First-principles data

Compound & Symmetry & System & Theory & Result \\
\hline
NaNiV3O9 & Ama2, no. 40 & - & DFT (PBEsol) & theoretical density 2.95 g/cm³ \\
Sr16PbBi7PtSc7O48 & P-1, no. 2 & - & r2SCANh & magnetic moment 0.00 μB/atom \\
(0001)-oriented KYO2 surface & R-3m, no. 166 & - & DFT (r2SCAN) & surface energy per unit area 0.78 J m⁻² \\
sodium bismuth sulfide (NaBiS2) & C2/m, no. 12 & - & r2SCAN+rVV10 & B0 51 GPa \\
Ba2SrAs2 & P21/c & (100) surface & r2SCAN+rVV10 & surface energy per unit area 0.63 J m⁻² \\
Ca10(AsO4)6(O2) & P1 & - & r2SCAN+rVV10 & magnetic moment 0.00 μB/atom \\
Ca3CuGa2P3S & R3m, no. 160 & non-spin-polarized & DFT (r2SCAN) & theoretical density 3.59 g/cm³; cohesive energy Ec 4.04 eV/atom \\
PbCu6O8 & Fm-3m & - & r2SCAN+U & maximum local magnetic moment 0.62 Bohr magnetons; net magnetization 0.00 T; lowest energy among non-FM spin configurations, referenced to FM -52 meV per magnetic atom \\
RaThO3 & Pm-3m, no. 221 & - & r2SCAN+rVV10 & theoretical density 8.73 g/cm³; energy above the lowest-energy combination of other phases 48 meV atom⁻¹; cohesive energy Ec 6.88 eV/atom \\
Sr2Dy2Cu4Mg2S9 & C2/m & (10-1) surface & DFT (r2SCAN) & surface energy per unit area 0.66 J m⁻² \\
Mn6VSi11O30 & P-1, no. 2 & - & r2SCAN+U & calculated band gap 1.65 eV \\
CsKSn2O3 & R-3m & - & DFT (r2SCAN) & mean atomic volume 24.5 Å³ per atom \\
Zn2Be3Te5 & Cmc21, no. 36 & H at an interstitial site (H(i)) & the study of a defect (r2SCAN, against HSE06's band edges) & ΔHf of the defect at EF = E_VBM + Eg/2 in its most favorable growth limit 1.28 eV \\
(211)-oriented Co24Al5 surface & I-43m, no. 217 & - & DFT (r2SCAN) & surface energy per unit area 2.30 J m⁻² \\
(10-10)-oriented Ta2Co3Ga surface & P63/mmc, no. 194 & - & DFT (r2SCAN) & work function Φ 4.58 eV \\
CuGeO3 & I41/amd & - & r2SCAN+U+rVV10 & maximum local magnetic moment 0.73 Bohr magnetons; net magnetization 0.00 T; lowest energy among non-FM spin configurations, referenced to FM -13 meV per magnetic atom \\
CrIrWO6 & P42nm, no. 102 & - & r2SCAN+U & B0 245 GPa \\
yttrium(III) telluride (Y2Te3) & Fddd, no. 70 & - & r2SCAN+rVV10 & B0 35 GPa \\
ordered ZrSe0.75S1.25 & R3m, no. 160 & - & r2SCAN+rVV10 & formation energy -1.70 eV/atom \\
CeThZr4N8 & Amm2 & - & DFT (r2SCAN) & mean atomic volume 13.4 Å³ per atom \\
Y6Ni2Sn & Immm, no. 71 & - & DFT (r2SCAN) & shear elastic modulus 26 GPa; Young's modulus of elasticity 68 GPa \\
Ti8Os4Ir8Ge3Si5 & R3m, no. 160 & - & DFT (r2SCAN) & formation energy -0.83 eV/atom \\
brannerite-type magnesium metavanadate & - & - & DFT (r2SCAN) & ε∞ (r2SCAN) 4.67 \\
Ta8Pt2C7 & P-3m1 & - & DFT (r2SCAN) & mean atomic volume 12.2 Å³ per atom \\